{"formula": "ZnNi12Ge3", "sg": "Im-3m", "xc": "r2SCAN", "remark": "doubtful: it includes the strain energy of another functional's geometry", "mixing energy relative to Ni3Ge and Ni3Zn in the Pm-3m structure [meV atom⁻¹]": -1.125}